When a Bi atom occupying a Mg lattice site in magnesium telluride (MgTe) (space group F-43m) (substitution level 1/16) is calculated with SevenNet-l3i5 (machine-learned potential), the energy of substitution is 2.25 eV. We ran r²SCAN on the (100) surface of LaSe2 (space group Immm) (6.4 Å film) and found that its average nearest-neighbor distance is 2.781 angstrom, its film thickness t from the outermost nuclear positions is 4.730 angstrom and its minimum atomic pair distance r_min is 2.302 angstrom. We ran r²SCAN on Ba2LaTaO6 (space group C2/m) and found that its average volume per atom is 16.2 Å³ per atom. We ran r2SCAN+SOC on Y2Cu3Al2 (space group C2/m) and found that its average volume per atom is 18.2 Å³ per atom. When a WSb2S(110) slab (space group C2/m) (thickness t = 15.6 Å) is calculated with r2SCAN+SOC, the density of states within about 0.2 eV of the Fermi energy is 0.253 states/eV per atom. We ran LDA on Sc2Rh4ZnSn (space group R-3m) and found that its density of states within about 0.4 eV of the Fermi energy is 0.339 states/eV per atom. When Mg6Rh2Pd (space group P-3m1) is calculated with r2SCAN+D3(BJ), the density of states within about 0.4 eV of the Fermi energy is 0.309 states/eV per atom. When the (001) surface of ScTaGa (space group P4/nmm) (14.9 Å film) is calculated with HSE06, the workfunction is 3.73 eV. When an ultrathin sheet of Hf3Ti2S2Se8 (space group C2/m) (number of layers: 2) is calculated with r2SCAN+D3(BJ)-ATM, the calculated min. direct gap is 0.298 eV. We ran MS-PBEl on a neutral Mg-on-Sb antisite defect in Mg2Pd3Sb (space group P-3m1) (36-atom supercell, referenced to the pure elements) (remark: doubtful: it includes the strain energy of another functional's geometry) and found that its E_form is -0.28 eV. When RhSe2O8 (space group C2/m) is calculated with r2SCAN+D3(BJ), the largest local magnetic moment (spin contribution) is 0.622 μB. When a B atom occupying a Te lattice site in NiAs-type scandium monotelluride (dopant: B, 5.56%) is calculated with HISS, the density of states within about 0.4 eV of the Fermi energy is 0.418 states/eV per atom.